First-principles data

[HSE06] Y3Ag3Ga8 (#12), Ca_{Y} (17-fold site), 1 out of 6: substitution energy E_sub = 0.48 eV
[PET-OMAD-S (machine-learned potential)] MgPtAgGa (#216): K0 = 116 GPa
[HSE12s] HgTl2SnI4(010) (#12), 7.0 Å thin film: ionization potential (IP) = 5.66 eV
[r2SCAN] InGa3Al2N6 (P31m), neutral In-on-Al antisite, 36-atom cell: calculated largest gap near EF = 2.357 eV, calculated E_gap (HOMO-LUMO) = 2.357 eV
[BEEF-vdW] ZrTi2Co2Si3 (Cmcm) (remark: doubtful: it includes the strain energy of another functional's geometry): formation energy referenced to the Cmcm phases of Zr3Co2Si3 and Ti3Co2Si3 = 6.901 meV per atom
[r2SCAN] Hg2Mo2Ni3Ir (#107): K0 = 186 GPa
[PBEsol] TlSe-type TlS: E_form = -0.23 eV atom⁻¹ [experiment: formation enthalpy -52.72 kJ/mol (298 K)]
[r2SCAN] glaserite-type Rb3LuP2O8, neutral V_{Rb} (7-fold site), 42-site supercell: mean outward relaxation of the nearest neighbours around the defect = 0.034 Å, maximum host-atom displacement = 0.550 Å